Computed values

We ran r2SCAN+rVV10 on Ba12Pd5Ag (space group C2/m) and found that its shortest Ba–Pd bond length is 3.14 Å and its shortest Ba–Ag bond length is 3.30 Å.
We ran r²SCAN on monoclinic K3Nd2HoO6 (space group #12) and found that its shortest Ho–O bond length is 2.30 Å, its shortest Nd–O bond length is 2.41 Å and its shortest K–O bond length is 2.78 Å.
When orthorhombic Ba2Rh5Ge4 (space group #69) is calculated with r²SCAN, the shortest Rh–Ge bond length is 2.45 Å and the shortest Ba–Ge bond length is 3.41 Å.
We ran r²SCAN on orthorhombic LiNp2VO8 (space group #65) and found that its shortest V–O bond length is 1.84 Å, its shortest Np–O bond length is 1.97 Å and its shortest Li–O bond length is 1.99 Å.
When monoclinic Sr3Rh2Sb4 (space group #12) is calculated with r2SCAN+rVV10, the shortest Rh–Sb bond length is 2.61 Å, the shortest Sr–Rh bond length is 3.23 Å and the shortest Sr–Sb bond length is 3.33 Å.
We ran r²SCAN on tetragonal CeMnSi (space group #129) and found that its shortest Mn–Si bond length is 2.56 Å and its shortest Ce–Si bond length is 3.09 Å.
When monoclinic LaPt2In2 (space group #11) is calculated with r²SCAN, the shortest Pt–In bond length is 2.74 Å and the shortest La–Pt bond length is 2.88 Å.
We ran r2SCAN+rVV10 on monoclinic Cs2NaLi3As2 (space group #6) and found that its shortest Li–As bond length is 2.57 Å, its nearest-neighbour Li–Li distance is 2.66 Å, its shortest Na–As bond length is 2.81 Å and its shortest Cs–Li bond length is 3.43 Å.
When rhombohedral Na4Y3NpS8 (space group #166) is calculated with r²SCAN, the shortest Y–S bond length is 2.75 Å, the shortest Np–S bond length is 2.80 Å and the shortest Na–S bond length is 2.89 Å.
When Y2MoC2 (space group P42/mnm) is calculated with r²SCAN, the shortest Mo–C bond length is 2.09 Å and the shortest Y–C bond length is 2.43 Å.
We ran r²SCAN on monoclinic MnAu2Zn2 (space group #12) and found that its nearest-neighbour Zn–Zn distance is 2.65 Å, its shortest Au–Zn bond length is 2.68 Å and its shortest Mn–Au bond length is 2.74 Å.
We ran r2SCAN+rVV10 on rhombohedral Nb3VTe8 (space group #166) and found that its shortest V–Te bond length is 2.75 Å and its shortest Nb–Te bond length is 2.79 Å.